Simulation summary

Crystal & Symmetry & Case & Theory & Remark & Result \\
\hline
intermetallic ZrNb$_5$ & Cmmm, No. 65 & (110) slab, terminated by Zr over Nb & r2SCAN & - & work function φ 3.44 eV \\
alpha-TeO$_2$ & - & (101) slab, terminated by Te over O, from the bulk band edges & r2SCAN & - & electron affinity χ 3.07 eV \\
Cd1 Cu2 S2 Se2 Si1 & C2, No. 5 & F replacing Se ($\mathrm{F_{Se}}$), growth conditions most conducive to defect formation & r²SCAN with HSE06 band edges & further charges may be stable & defect formation energy ΔH$_D$,q (q = +1, E$_F$ = E$_V$) 0.54 eV; defect formation energy ΔH$_D$,q (q = 0, E$_F$ = E$_V$) 2.24 eV; defect formation energy ΔH$_D$,q (q = -1, E$_F$ = E$_V$) 3.88 eV \\
barium strontium tungsten oxide Ba$_2$SrWO$_6$ & R$\bar{3}$, No. 148 & N replacing O ($\mathrm{N_{O}}$) & r²SCAN with HSE06 band edges & - & E(3+/2+) - E$_{VBM}$ 0.82 eV; E$_{CBM}$ - E(3+/2+) 3.62 eV; E(2+/1+) - E$_{VBM}$ 1.82 eV; E$_{CBM}$ - E(2+/1+) 2.62 eV; E(1+/1-) - E$_{VBM}$ 2.07 eV; E$_{CBM}$ - E(1+/1-) 2.37 eV \\